Simulation summary

| Crystal | Symmetry | Functional | Result |
|---|---|---|---|
| La4Pd3Bi8 | P-4m2 | r2SCAN+rVV10 | imaginary part of the interband dielectric function at 0.5 eV 89; imaginary part of the interband dielectric function at 0.75 eV 44; imaginary part of the interband dielectric function at 1 eV 29; imaginary part of the interband dielectric function at 1.25 eV 16; imaginary part of the interband dielectric function at 1.5 eV 10; imaginary part of the interband dielectric function at 2 eV 10 |
| La2Pt4Sn3Sb | P-4m2 | r²SCAN | imaginary part of the interband dielectric function at 0.5 eV 68; imaginary part of the interband dielectric function at 0.75 eV 33; imaginary part of the interband dielectric function at 1 eV 24; imaginary part of the interband dielectric function at 1.25 eV 17; imaginary part of the interband dielectric function at 1.5 eV 19; imaginary part of the interband dielectric function at 2 eV 16 |
| ScNiBC | P4/nmm | r²SCAN | imaginary part of the interband dielectric function at 0.5 eV 23; imaginary part of the interband dielectric function at 0.75 eV 34; imaginary part of the interband dielectric function at 1 eV 27; imaginary part of the interband dielectric function at 1.25 eV 27; imaginary part of the interband dielectric function at 1.5 eV 23; imaginary part of the interband dielectric function at 2 eV 19 |
| BaY4Al5 | P4/mmm | r²SCAN | imaginary part of the interband dielectric function at 3 eV 14; imaginary part of the interband dielectric function at 5 eV 4.3 |
| Sc5Ga3 | P63/mcm | r²SCAN | imaginary part of the interband dielectric function at 0.5 eV 63; imaginary part of the interband dielectric function at 0.75 eV 38; imaginary part of the interband dielectric function at 1 eV 28; imaginary part of the interband dielectric function at 1.25 eV 26; imaginary part of the interband dielectric function at 1.5 eV 24; imaginary part of the interband dielectric function at 2 eV 15 |
| Rh9Ir2Cu | P4/mmm | r²SCAN | imaginary part of the interband dielectric function at 3 eV 16; imaginary part of the interband dielectric function at 5 eV 4.5 |
| ZrTiCoIr | F-43m | r²SCAN | imaginary part of the interband dielectric function at 0.5 eV 53; imaginary part of the interband dielectric function at 0.75 eV 31; imaginary part of the interband dielectric function at 1 eV 32; imaginary part of the interband dielectric function at 1.25 eV 26; imaginary part of the interband dielectric function at 1.5 eV 17; imaginary part of the interband dielectric function at 2 eV 15 |
| SrAu6Al3 | P1 | r²SCAN | imaginary part of the interband dielectric function at 0.5 eV 124; imaginary part of the interband dielectric function at 0.75 eV 72; imaginary part of the interband dielectric function at 1 eV 54; imaginary part of the interband dielectric function at 1.25 eV 37; imaginary part of the interband dielectric function at 1.5 eV 27; imaginary part of the interband dielectric function at 2 eV 18 |
| Mg12InGa6 | R-3 | r²SCAN | imaginary part of the interband dielectric function at 3 eV 6.6; imaginary part of the interband dielectric function at 5 eV 1.4 |
| Sr4Pd | Pm-3m | r²SCAN | imaginary part of the interband dielectric function at 3 eV 3.1; imaginary part of the interband dielectric function at 5 eV 1.4 |
| ordered Hf0.2Zr0.8Ru | P4/mmm | r²SCAN | imaginary part of the interband dielectric function at 0.5 eV 24; imaginary part of the interband dielectric function at 0.75 eV 39; imaginary part of the interband dielectric function at 1 eV 27; imaginary part of the interband dielectric function at 1.25 eV 25; imaginary part of the interband dielectric function at 1.5 eV 24; imaginary part of the interband dielectric function at 2 eV 23 |
| Eu2AuGe3 | Fmmm | r²SCAN | imaginary part of the interband dielectric function at 3 eV 11; imaginary part of the interband dielectric function at 5 eV 7.7 |
| Hf2CuIn | P4/mmm | r²SCAN | imaginary part of the interband dielectric function at 0.5 eV 85; imaginary part of the interband dielectric function at 0.75 eV 62; imaginary part of the interband dielectric function at 1 eV 39; imaginary part of the interband dielectric function at 1.25 eV 26; imaginary part of the interband dielectric function at 1.5 eV 30; imaginary part of the interband dielectric function at 2 eV 15 |
| Fe3C | P6322 | r²SCAN | imaginary part of the interband dielectric function at 3 eV 14; imaginary part of the interband dielectric function at 5 eV 8.9 |
| Pt3Cu2 | P-3m1 | r²SCAN | imaginary part of the interband dielectric function at 3 eV 11; imaginary part of the interband dielectric function at 5 eV 5.0 |
| Mg4PdZn3 | P4/mmm | r²SCAN | imaginary part of the interband dielectric function at 0.5 eV 78; imaginary part of the interband dielectric function at 0.75 eV 109; imaginary part of the interband dielectric function at 1 eV 74; imaginary part of the interband dielectric function at 1.25 eV 40; imaginary part of the interband dielectric function at 1.5 eV 27; imaginary part of the interband dielectric function at 2 eV 13 |
| Ni2RhSe2 | P-1 | r²SCAN | imaginary part of the interband dielectric function at 0.5 eV 86; imaginary part of the interband dielectric function at 0.75 eV 56; imaginary part of the interband dielectric function at 1 eV 44; imaginary part of the interband dielectric function at 1.25 eV 38; imaginary part of the interband dielectric function at 1.5 eV 32; imaginary part of the interband dielectric function at 2 eV 21 |
| TiW | P21/m | r²SCAN | imaginary part of the interband dielectric function at 3 eV 17; imaginary part of the interband dielectric function at 5 eV 18 |
| PdPt6Zn5 | Immm | r²SCAN | imaginary part of the interband dielectric function at 0.5 eV 56; imaginary part of the interband dielectric function at 0.75 eV 40; imaginary part of the interband dielectric function at 1 eV 32; imaginary part of the interband dielectric function at 1.25 eV 26; imaginary part of the interband dielectric function at 1.5 eV 20; imaginary part of the interband dielectric function at 2 eV 21 |
| Dy2B4C | Immm | r²SCAN | imaginary part of the interband dielectric function at 3 eV 8.6; imaginary part of the interband dielectric function at 5 eV 6.4 |
| BaMg9Ga2 | I41/amd | r²SCAN | imaginary part of the interband dielectric function at 0.5 eV 82; imaginary part of the interband dielectric function at 0.75 eV 68; imaginary part of the interband dielectric function at 1 eV 68; imaginary part of the interband dielectric function at 1.25 eV 59; imaginary part of the interband dielectric function at 1.5 eV 46; imaginary part of the interband dielectric function at 2 eV 24 |
| BaNi2In5 | Immm | r²SCAN | imaginary part of the interband dielectric function at 3 eV 15; imaginary part of the interband dielectric function at 5 eV 6.4 |
| YMnCo4 | F-43m | r²SCAN | imaginary part of the interband dielectric function at 3 eV 12; imaginary part of the interband dielectric function at 5 eV 6.4 |
| CaRh2Ga2 | I4/mmm | r²SCAN | imaginary part of the interband dielectric function at 0.5 eV 29; imaginary part of the interband dielectric function at 0.75 eV 33; imaginary part of the interband dielectric function at 1 eV 69; imaginary part of the interband dielectric function at 1.25 eV 32; imaginary part of the interband dielectric function at 1.5 eV 24; imaginary part of the interband dielectric function at 2 eV 18 |